## ErPt2Si [Pnma]
r2SCAN results
C11: 250 GPa
C12: 135 GPa
C13: 115 GPa
C22: 352 GPa
C23: 113 GPa
C33: 204 GPa

## Ti6CP2 [P-62m, #189]
r2SCAN results
ΔEf: -0.98 eV per atom

## InZn2Pd3 [P4/mmm, #123]
r2SCAN results
volume: 15.1 Å³/atom

## Ga4Cu2Hf3 [Cm, #8]
r2SCAN results
electron occupation of the 5d subshell per hafnium atom: 3.1
Hf 5d-band center vs. EF (occupied states): -2.25 eV
electron occupation of the 3d subshell per copper atom: 9.6
Cu 3d-band center vs. EF (occupied states): -3.58 eV
electron occupation of the 4s subshell per gallium atom: 1.0
Ga 4s-band center vs. EF (occupied states): -7.31 eV

## Nb2CaKO6F [Imma, #74]
r2SCAN results
volume: 13.4 Å³/atom

## Ni13Yb3B2 [P6/mmm, #191]
r2SCAN results
volume: 12.4 Å³/atom

## La8BiSb5 [I-4]
r2SCAN+rVV10 results
maximum ρλ over the transport axes: 30.5 ×10⁻¹⁶ Ω m²
spin polarisation of the current: -3 %

## Ir2CoTi3 [P4/mmm, #123]
r2SCAN results
electron occupation of the 3d subshell per titanium atom: 2.9
Ti 3d-band center vs. EF (occupied states): -2.73 eV
electron occupation of the 3d subshell per cobalt atom: 7.8
Co 3d-band center vs. EF (occupied states): -2.73 eV
electron occupation of the 5d subshell per iridium atom: 8.0
Ir 5d-band center vs. EF (occupied states): -3.80 eV

## Sn4Ru [I4/mmm, #139]
r2SCAN results
reflectivity for light of wavelength 450 nm: 53 %
reflectivity for light of wavelength 550 nm: 49 %
reflectivity for light of wavelength 633 nm: 47 %
reflectivity for light of wavelength 650 nm: 45 %

## discandium carbide [Cmcm, #63]
r2SCAN results
interband ε2 averaged over 800–2500 nm: 14

## Rh3TeBr7 [P3m1, #156]
r2SCAN+rVV10 results
energy separation ΔE to the next valence band: 0.09 eV

## La3Cu2Zn2Si4 [Immm]
r2SCAN results
ΔEf: -0.65 eV per atom

## Ag2PdLa3 [Cmmm, #65]
r2SCAN results
interband ε2 averaged over 800–2500 nm: 27

## Ho2Pt [Pnma]
r2SCAN results
interband ε2 averaged over 800–2500 nm: 28

## Au5Ca6 [Immm, #71]
r2SCAN results
Ca 3d partial density of states at the Fermi level per eV per Ca atom: 0.72
Au 5d partial density of states at the Fermi level per eV per Au atom: 0.046

## NbCoCa2O6 [P2_1/c, #14]
r2SCAN+U results
Co quadrupolar coupling constant CQ (absolute value): 3.08 MHz
highest ν_NQR(Co): 0.656 MHz
principal component of the electric field gradient at the niobium site: -1.02 ×10²¹ V/m²
(Vxx − Vyy)/Vzz at the Nb site: 0.46
Nb quadrupolar coupling constant CQ (absolute value): 7.93 MHz
highest ν_NQR(Nb): 1.30 MHz

## MnCoTl2Cl6 [P-1, #2]
r2SCAN+U results
mean Tl Bader volume: 30.1 Å3
mean Co Bader volume: 10.6 Å3
mean Mn Bader volume: 11.0 Å3
mean Cl Bader volume: 27.0 Å3

## Zr2PdCu [P4/mmm]
r2SCAN results
interband contribution to ε2 at 3 eV: 6.7
interband contribution to ε2 at 5 eV: 10

## Zn5Ni5Ca2 [Pmmm, #47]
r2SCAN results
C11: 218 GPa
C12: 84.3 GPa
C13: 68.3 GPa
C22: 171 GPa
C23: 55.5 GPa
C33: 170 GPa

## GaNiCoNb [F-43m, #216]
r2SCAN results
maximum spin moment within an atomic sphere: 1.45 μ_B

## InCa2S4 [P-1, #2]
r2SCAN results
shear modulus of elasticity: 22.9 GPa
Young's modulus E: 57.4 GPa
Poisson's ratio: 0.25
theoretical density: 3.24 g/cm^3
B: 38.4 GPa
AU: 0.16

## In3Au3Ca [Pmmn, #59]
r2SCAN results
wavelength of the reflectance dip: 530 nm
dip reflectivity R_dip: 59 %

## PtCoSr3O6 [C2/c, #15]
r2SCAN+U results
electron occupation of the 3d subshell per cobalt atom: 7.2
centroid of the occupied Co 3d PDOS (E_VBM = 0): -3.11 eV
electron occupation of the 5d subshell per platinum atom: 7.6
centroid of the occupied Pt 5d PDOS (E_VBM = 0): -3.91 eV
electron occupation of the 2p subshell per oxygen atom: 5.2
centroid of the occupied O 2p PDOS (E_VBM = 0): -2.87 eV

## cubic strontium chloride
r2SCAN+rVV10 shifted to the HSE06 gap results
refractive index extrapolated to infinite wavelength: 1.69
high-frequency dielectric constant ε∞: 2.87
refractive index at 589 nm: 1.71
constringence: 50
direct absorption onset at α = 1 μm⁻¹: 7.16 eV
computed onset energy in excess of the band gap Eg: 0.50 eV
observed: refractive index 1.65 (at 589 nm), electronic permittivity 2.72 (fluorite, low temperature)